Computed values

| Compound | Space group | Case | Method | Result |
|---|---|---|---|---|
| Bi12 O24 Ru1 Te1 Y2 | R3, no. 146 | - | hybrid DFT (HSE06) | calculated bandgap energy 1.90 eV |
| Be1 Co2 Zn1 | P4/mmm, no. 123 | - | DFT (r2SCAN) | calculated density 7.57 g/cm³; energy relative to competing phases 50 meV/atom; E$_{coh}$ 3.75 eV/atom; density of states at the Fermi level 0.28 per eV per atom |
| Li1 S4 Se4 Sn4 (210) surface | F$\bar{4}$3m, no. 216 | - | DFT (r2SCAN) | surface energy per unit area 0.26 J m⁻² |
| Nb1 O4 Tl1 | P2/c, no. 13 | - | hybrid DFT (HSE06) | average volume per atom 12.7 A^3/atom |
| Ir1 Sn3 Y5 | Pnma, no. 62 | - | DFT (r2SCAN) | elastic shear modulus 39 GPa; elastic modulus 98 GPa |
| Ni6V2W2O17 | R32 | (0001) surface | HSE06, as a correction to r2SCAN+U+rVV10 | HSE06 ionisation potential (IP) 10.09 eV; electron affinity χ of the lowest-energy surface calculated with HSE06 7.26 eV |
| Cl6 Cu2 Re1 | Pnn2, no. 34 | - | r2SCAN+rVV10 | bulk modulus B$_{0}$ 28 GPa |
| O40 Sn3 Te1 Ti16 | P1, no. 1 | - | r2SCANh | calculated bandgap energy 2.30 eV |